Computed values

Calculations on oxygen vacancy with 2 incorporated hydrogen atoms near the interface of amorphous Al₂O₃ on amorphous InGa₃Zn₂O₈ (within non-crystalline InGa₃Zn₂O₈, 0.3 Å from interface no. 1) with TASK (remark: one site in one model; a metastable level in HSE06; the glass itself may hold the carrier; the same calculation in HSE06 missed its lab check) yield a thermodynamic transition level ε(+1/0) relative to the valence band maximum of amorphous InGa₃Zn₂O₈ of 0.49 eV.
With r2SCAN, we obtain for H interstitial near the amorphous HfO₂/amorphous InGa₃Zn₂O₈ interface (depth of 0.9 Å in amorphous InGa₃Zn₂O₈ from interface 1, 1 O neighbor(s) in charge state +1, 1 O neighbor(s) in charge state -1) (remark: one site in one model; one charge is only metastable; the glass itself may hold the carrier; includes a wider rearrangement of the stack; the H stays a proton, with its electrons on the stack's own atoms; the same calculation in HSE06 missed its lab check) a thermodynamic transition level ε(0/-1) relative to the valence band maximum of amorphous InGa₃Zn₂O₈ of 1.90 eV.